compound & symmetry & system & method & average nearest-neighbour interatomic distance [Å] & min. B–1NN distance [Å] & maximum distance from B to its first-shell neighbors [Å] \\
\hline
B$_4$Cr & Immm, orthorhombic & +1.6% uniaxial strain along [100], other dimensions held & DFT (r2SCAN) & 1.801 & 1.729 & 1.864 \\